| Crystal | Case | Theory | Remark | Result |
|---|---|---|---|---|
| antipolar orthorhombic Pbca Hf₀.₅Zr₀.₅O₂ | film constrained in plane to the (111) net of the polar phase, biaxially strained by 0%, own lowest-energy orientation, alloy modeled by one Hf₁₆Zr₁₆O₆₄ SQS | DFT-LDA | not checked against measurements | theoretical bandgap energy 3.99 eV |
| tetragonal (P42/nmc) ZrO2 with Bi on 18.8% of the cation sites and compensating vacancies on 4.69% of the O sites | stress-free, one quasi-random Zr26Bi6O61 cell | HSE06 on r2SCAN+rVV10 geometries | not checked against measurements | theoretical bandgap energy (counting any defect levels) 4.11 eV |
| titanium-doped ZrO₂, monoclinic P21/c polymorph, 6.25% cation-site doping | film constrained in plane to the (001) net of the polar phase, biaxially strained by +2%, own lowest-energy orientation, alloy modeled by one Zr₃₀Ti₂O₆₄ SQS | HSE06 on r2SCAN+rVV10 geometries | not checked against measurements | theoretical bandgap energy (counting any defect levels) 4.68 eV |
| HfO₂:Sc,F (antipolar Pbca, Sc = 12.5% of cations, F = 6.25% of anions) | fully relaxed, single Hf₂₈Sc₄O₆₀F₄ SQS | DFT-LDA | not checked against measurements | theoretical bandgap energy (counting any defect levels) 4.28 eV |
| gadolinium-doped Hf₀.₅Zr₀.₅O₂ in the polar Pca2_1 phase, Gd on 6.25% of cation sites with compensating V_O on 1.56% of O sites | film constrained in plane to the (111) net of the polar phase, biaxially strained by -2%, own lowest-energy orientation, alloy modeled by one Hf₁₅Zr₁₅Gd₂O₆₃ SQS | HSE06 on r2SCAN+rVV10 geometries | not checked against measurements; 4f levels left out | theoretical bandgap energy (counting any defect levels) 4.85 eV |
| P42/nmc-phase HfO₂ whose cation sites are 6.25% Ca and whose O sites are 3.12% vacant, the vacancies compensating the dopant | film constrained in plane to the (001) net of the polar phase, biaxially strained by 0%, own lowest-energy orientation, alloy modeled by one Hf₃₀Ca₂O₆₂ SQS | DFT-LDA | not checked against measurements; the tetragonal cell is distorted, and is tetragonal only on average | theoretical bandgap energy (counting any defect levels) 4.07 eV |
| tetragonal (P42/nmc) ZrO2 | clamped to the polar phase's (001) plane at -1% biaxial strain, in its own lowest orientation | HSE06 on r2SCAN+rVV10 geometries | not checked against measurements | theoretical bandgap energy 5.73 eV |
| tetragonal (P42/nmc) Hf0.5Zr0.5O2 with Zn on 9.38% of the cation sites and compensating vacancies on 4.69% of the O sites | stress-free, one quasi-random Zr15Hf14Zn3O61 cell | HSE06 hybrid DFT | not checked against measurements; the tetragonal cell is distorted, and is tetragonal only on average | theoretical bandgap energy (counting any defect levels) 5.49 eV |
| non-polar orthorhombic (Pbcn) HfO2 with Sc on 12.5% of the cation sites and Ta on 12.5% of the cation sites | stress-free, one quasi-random Hf24Sc4Ta4O64 cell | r2SCAN meta-GGA | not checked against measurements | theoretical bandgap energy (counting any defect levels) 4.63 eV |
| magnesium-doped Hf₀.₅Zr₀.₅O₂ in the polar Pca2_1 phase, Mg on 3.12% of cation sites with compensating V_O on 1.56% of O sites | (111) epitaxial film, biaxial strain of -1%, alloy modelled by one Zr₁₆Hf₁₅MgO₆₃ SQS, spatially uniform switching by oxygen transit through the metal planes, via Pbcm | HSE06 on r2SCAN+rVV10 geometries | - | theoretical bandgap energy (at the transition state) 5.04 eV |
| polar orthorhombic (Pca21) HfO2 with Al on 6.25% of the cation sites and compensating vacancies on 1.56% of the O sites | (001) film at +1% biaxial strain, one quasi-random Hf30Al2O63 cell, uniform polarization reversal with oxygen crossing the cation planes, through Pbcm | HSE06 on r2SCAN+rVV10 geometries | - | theoretical bandgap energy (at the transition state) 5.11 eV |
| strontium- and titanium-codoped wurtzite GaN, with 8.33% and 8.33% of cation sites occupied, respectively | cell relaxed to zero stress, single Ga₄₀Sr₄Ti₄N₄₈ SQS, all units switched together via the layered hexagonal phase | HSE06 on r2SCAN+rVV10 geometries | - | theoretical bandgap energy (at the transition state) 2.39 eV |